| Crystal | Space group | Case | Functional | Result | measured |
|---|---|---|---|---|---|
| GdAu4Si2 (gadolinium gold silicide) | Cmmm, No. 65 | - | DFT (PBE) | crystal density 12.68 g/cm^3; energy above the convex hull of competing phases -49 meV per atom; atomisation energy per atom 4.04 eV per atom; DOS at the Fermi level 0.35 per eV per atom | - |
| CsSmTe2 (cesium samarium telluride) | R-3m, No. 166 | - | DFT (PBE) | crystal density 5.39 g/cm^3; energy above the convex hull of competing phases -61 meV per atom | - |
| CaP3 | P-1 | - | r2SCAN meta-GGA | crystal density 2.72 g/cm^3; energy above the convex hull of competing phases -25 meV per atom; atomisation energy per atom 3.81 eV per atom | - |
| NaF6B | C2/m, No. 12 | - | r2SCAN meta-GGA | crystal density 2.30 g/cm^3; atomisation energy per atom 3.94 eV per atom | - |
| GdRh5H4 (gadolinium rhodium hydride) | Cccm, No. 66 | - | r2SCAN meta-GGA | crystal density 9.99 g/cm^3; atomisation energy per atom 4.31 eV per atom; DOS at the Fermi level 0.56 per eV per atom | - |
| KClO4 | I41/a, No. 88 | without spin polarization | DFT (PBE) | crystal density 2.35 g/cm^3; atomisation energy per atom 3.08 eV per atom | KClO4 (Pnma): density 2.5 g/cm³ |
| LiBaVO4 (lithium barium vanadium oxide) | I-4, No. 82 | - | r2SCAN+rVV10 | crystal density 4.04 g/cm^3; energy above the convex hull of competing phases 51 meV per atom; atomisation energy per atom 5.79 eV per atom | - |
| Al2BaSiTe6 | P1, No. 1 | - | r2SCAN+rVV10 | crystal density 4.88 g/cm^3; energy above the convex hull of competing phases 30 meV per atom; atomisation energy per atom 3.69 eV per atom | - |
| Sc-Pd-Tl compound ScPd2Tl | Fm-3m, No. 225 | - | r2SCAN meta-GGA | crystal density 10.74 g/cm^3; atomisation energy per atom 4.24 eV per atom; DOS at the Fermi level 0.47 per eV per atom | - |
| TiMn2Ge2 (titanium manganese germanide) | I4/mmm, No. 139 | - | DFT (PBE) | crystal density 6.74 g/cm^3; energy above the convex hull of competing phases 184 meV per atom; atomisation energy per atom 4.29 eV per atom; DOS at the Fermi level 0.55 per eV per atom | - |
| Cs3Au5Te4 (cesium gold telluride) | C2/m, No. 12 | - | r2SCAN+rVV10 | crystal density 6.78 g/cm^3; atomisation energy per atom 3.17 eV per atom | - |
| CaSbO2Cl | P21/m, No. 11 | - | r2SCAN meta-GGA | crystal density 3.99 g/cm^3; energy above the convex hull of competing phases -48 meV per atom; atomisation energy per atom 4.61 eV per atom | - |
| Sc-Ti-Fe compound ScTiFe4 | F-43m, No. 216 | - | r2SCAN meta-GGA | crystal density 6.27 g/cm^3; energy above the convex hull of competing phases -8 meV per atom; atomisation energy per atom 4.78 eV per atom; DOS at the Fermi level 0.41 per eV per atom | - |
| NiGeAs | Pmn21, No. 31 | - | r2SCAN meta-GGA | crystal density 7.31 g/cm^3; energy above the convex hull of competing phases 37 meV per atom; atomisation energy per atom 3.99 eV per atom; DOS at the Fermi level 0.18 per eV per atom | - |
| Ba2IrNbO6 (barium iridium niobium oxide) | Fm-3m, No. 225 | - | r2SCAN meta-GGA | crystal density 8.16 g/cm^3; energy above the convex hull of competing phases 10 meV per atom; atomisation energy per atom 6.08 eV per atom | - |
| BaSiN2 | Cmce, No. 64 | - | r2SCAN meta-GGA | crystal density 5.27 g/cm^3; energy above the convex hull of competing phases -133 meV per atom; atomisation energy per atom 5.44 eV per atom | - |
| IrPSe | R3 | - | r2SCAN meta-GGA | crystal density 10.11 g/cm^3; energy above the convex hull of competing phases 5 meV per atom; atomisation energy per atom 5.10 eV per atom | IrPSe (pyrite type, P213): density 10.3 g/cm³ (298 K, ordered, X-ray density) |
| La-Ir-Ga compound LaIr3Ga2 | P6/mmm, No. 191 | - | r2SCAN meta-GGA | crystal density 13.40 g/cm^3; atomisation energy per atom 5.91 eV per atom; DOS at the Fermi level 0.56 per eV per atom | - |
| TaSi2 (tantalum silicide) | I4/mmm, No. 139 | - | r2SCAN meta-GGA | crystal density 9.05 g/cm^3; atomisation energy per atom 6.14 eV per atom; DOS at the Fermi level 0.26 per eV per atom | TaSi2 (C40, P6222): density 9140 kg/m³, or 9.14 g/cm³ |
| Mn4Fe3S8 (manganese iron sulfide) | I-4m2, No. 119 | - | r2SCAN+rVV10 | crystal density 3.50 g/cm^3; atomisation energy per atom 4.36 eV per atom | - |
| CuSe2S7 | C2, No. 5 | - | DFT (PBE) | crystal density 1.97 g/cm^3; energy above the convex hull of competing phases 60 meV per atom; atomisation energy per atom 3.00 eV per atom | - |
| brownmillerite-type AlMnCa2O5 | - | - | r2SCAN+U | crystal density 3.73 g/cm^3; energy above the convex hull of competing phases 2 meV per atom; DOS at the Fermi level 0.06 per eV per atom | - |
| hexagonal CsAlF4 | P-62m | - | DFT (PBE) | crystal density 3.84 g/cm^3; energy above the convex hull of competing phases 7 meV per atom; atomisation energy per atom 4.80 eV per atom | - |
| ordered K0.5Na0.5F | Fd-3m, No. 227 | - | r2SCAN+rVV10 | crystal density 2.77 g/cm^3; energy above the convex hull of competing phases 38 meV per atom; atomisation energy per atom 3.89 eV per atom | - |
| CuScTe2 | P3m1 | - | r2SCAN meta-GGA | crystal density 5.82 g/cm^3; energy above the convex hull of competing phases 30 meV per atom; atomisation energy per atom 4.01 eV per atom | - |
| Ca2CoFeO6 (calcium cobalt iron oxide) | P21/c, No. 14 | - | r2SCAN+U | crystal density 4.54 g/cm^3; energy above the convex hull of competing phases 52 meV per atom; DOS at the Fermi level 0.02 per eV per atom | - |
| EuCo2Os2B4 (europium cobalt osmium boride) | P-4, No. 81 | - | DFT (PBE) | crystal density 10.90 g/cm^3; energy above the convex hull of competing phases -4 meV per atom; atomisation energy per atom 6.35 eV per atom; DOS at the Fermi level 0.48 per eV per atom | - |
| AgAuF6 | P42/mcm | - | DFT (PBE) | crystal density 6.05 g/cm^3; energy above the convex hull of competing phases 31 meV per atom; atomisation energy per atom 2.59 eV per atom | - |
| ilmenite-type MgNaCl3 | - | - | r2SCAN meta-GGA | crystal density 2.24 g/cm^3; energy above the convex hull of competing phases 5 meV per atom; atomisation energy per atom 3.47 eV per atom | - |
| (H3O)LiSO4 | R3 | - | r2SCAN+rVV10 | crystal density 1.97 g/cm^3; energy above the convex hull of competing phases 19 meV per atom; atomisation energy per atom 4.07 eV per atom | - |
| CaZn2F6 (calcium zinc fluoride) | P63/mcm, No. 193 | - | r2SCAN meta-GGA | crystal density 4.01 g/cm^3; energy above the convex hull of competing phases 32 meV per atom; atomisation energy per atom 4.25 eV per atom | - |
| Cs3LiGe4 | Cmcm | - | r2SCAN meta-GGA | crystal density 3.81 g/cm^3; energy above the convex hull of competing phases 22 meV per atom; atomisation energy per atom 2.71 eV per atom | - |